Simulation summary

CuInIr4O8 in F-43m (+2.4% uniaxial strain along [110], other dimensions held) was studied in DFT (LDA), where its density of states within about 0.4 eV of the Fermi level equals 0.376 states/eV per atom.
Within rev-vdW-DF2, defect chalcopyrite CdAl2S4 in I-4 (+1% biaxial strain in the (110) plane) is found to have an energy relative to the unstrained cell of 1.177 meV/atom and a mean in-plane stress, positive in tension of 0.837 GPa.